First-principles data

With r2SCAN meta-GGA, we obtain for C (carbon) [Fd-3m] (uniaxial tension along [111] superimposed on a constant hydrostatic tensile stress of 2 GPa, other stress components relaxed, stress and strain relative to the hydrostatic state) a bond length d of the most stretched C–C pair at a tensile strain of 0% of 1.543 Å, a bond length d of the most stretched C–C pair at a tensile strain of 1% of 1.558 Å, a bond length d of the most stretched C–C pair at a tensile strain of 2.5% of 1.582 Å, a bond length d of the most stretched C–C pair at a tensile strain of 5% of 1.625 Å, a bond length d of the most stretched C–C pair at a tensile strain of 7.5% of 1.674 Å and a bond length d of the most stretched C–C pair at a tensile strain of 10% of 1.729 Å.